First-principles data

crystal	space group	method	softest optical mode frequency at q = 0 (negative if unstable) [cm⁻¹]
Ti4Ru2NiAl9	P4mm	PET-OMat-S (machine-learned potential)	58.38
C6H6Ga2F2O4	P-1	rVV10	66.69